Calculated properties

r2SCAN+rVV10 predicts that rock salt GaN with Be on 4.17% of the cation sites and Zr on 4.17% of the cation sites (stress-free, one quasi-random Ga44Be2Zr2N48 cell) has a mean Bader charge of Ga of 1.75 e, a mean Bader charge of Zr of 2.42 e, a mean Bader charge of Be of 1.73 e and a mean Bader charge of N of -1.78 e.
r2SCAN+rVV10 gives rock salt GaN with Be on 12.5% of the cation sites and Si on 12.5% of the cation sites (stress-free, one quasi-random Ga36Be6Si6N48 cell) a mean Bader charge of Ga of 1.76 e, a mean Bader charge of Si of 3.12 e, a mean Bader charge of Be of 1.73 e and a mean Bader charge of N of -1.93 e.
r2SCAN+rVV10 predicts that Ga/P co-doped tetragonal Hf0.5Zr0.5O2 (P42/nmc) with 3.12% Ga and 3.12% P on the cation sites (no applied stress, one SQS realization with cell contents Hf15Zr15GaPO64) has a mean Bader charge of Ga of 2.00 e, a mean Bader charge of Hf of 2.74 e, a mean Bader charge of Zr of 2.70 e, a mean Bader charge of P of 3.86 e and a mean Bader charge of O of -1.37 e.
r2SCAN+rVV10 predicts that Be+Ti co-substituted rocksalt GaN (cation-site fractions: 4.17% Be, 4.17% Ti) (no applied stress, one SQS realization with cell contents Ga44Be2Ti2N48) has a mean Bader charge of Ga of 1.76 e, a mean Bader charge of Ti of 2.11 e, a mean Bader charge of Be of 1.73 e and a mean Bader charge of N of -1.77 e.
r2SCAN+rVV10 gives GaN constrained to the flat-layered hexagonal structure and containing 18.8% Ca on a cation basis plus compensating V_N on 6.25% of the N sublattice (no applied stress, one SQS realization with cell contents Ga39Ca9N45) a mean Bader charge of Ga of 1.63 e, a mean Bader charge of Ca of 1.42 e and a mean Bader charge of N of -1.70 e.
r2SCAN+rVV10 gives wurtzite GaN co-doped with Ca (4.17% of cation sites) and Sn (4.17% of cation sites) (no applied stress, one SQS realization with cell contents Ga44Ca2Sn2N48) a mean Bader charge of Ga of 1.66 e, a mean Bader charge of Ca of 1.44 e, a mean Bader charge of Sn of 2.04 e and a mean Bader charge of N of -1.67 e.
r2SCAN+rVV10 gives calcium and titanium co-doped GaN, hexagonal BN-like polymorph with planarity enforced, 8.33% and 8.33% of cation sites respectively (ε_xx = ε_yy = +2% referred to the wurtzite phase's (0001) plane, one SQS realization, Ga40Ca4Ti4N48) a mean Bader charge of Ga of 1.69 e, a mean Bader charge of Ca of 1.41 e, a mean Bader charge of Ti of 2.06 e and a mean Bader charge of N of -1.69 e.
r2SCAN+rVV10 gives zinc-blende-type GaN alloyed with Li and P at cation fractions of 4.17% and 4.17%, respectively (no applied stress, one SQS realization with cell contents Ga44Li2P2N48) a mean Bader charge of Ga of 1.65 e, a mean Bader charge of P of 3.46 e, a mean Bader charge of Li of 0.87 e and a mean Bader charge of N of -1.70 e.
r2SCAN+rVV10 predicts that zinc blende GaN with Ca on 12.5% of the cation sites and Sn on 12.5% of the cation sites (stress-free, one quasi-random Ga36Ca6Sn6N48 cell) has a mean Bader charge of Ga of 1.63 e, a mean Bader charge of Sn of 1.98 e, a mean Bader charge of Ca of 1.45 e and a mean Bader charge of N of -1.65 e.
r2SCAN+rVV10 predicts that zinc-blende-type GaN alloyed with Mg and Ta at cation fractions of 8.33% and 4.17%, respectively (no applied stress, one SQS realization with cell contents Ga42Mg4Ta2N48) has a mean Bader charge of Ga of 1.64 e, a mean Bader charge of Ta of 2.50 e, a mean Bader charge of Mg of 1.69 e and a mean Bader charge of N of -1.68 e.